Al₂LaSi₂ [P4/mmm, #123]
functional: PET-OMAD-S (machine-learned potential)
remark: without LO-TO splitting
highest phonon wavenumber at q = 0 (without LO–TO splitting): 413 1/cm

Sr₂ZrNbO₆ [C2/m, #12]
functional: DFT (PBEsol)
remark: without LO-TO splitting
highest phonon wavenumber at q = 0 (without LO–TO splitting): 764 1/cm

RbLiPb2S3 [Cm]
functional: r2SCAN meta-GGA
remark: doubtful: it relaxed to a cell whose proportions differ from the given one's by over 8%; without LO-TO splitting
highest phonon wavenumber at q = 0 (without LO–TO splitting): 408 1/cm

kravtsovite (PdAg₂S)
functional: DFT (PBEsol)
remark: without LO-TO splitting
highest phonon wavenumber at q = 0 (without LO–TO splitting): 352 1/cm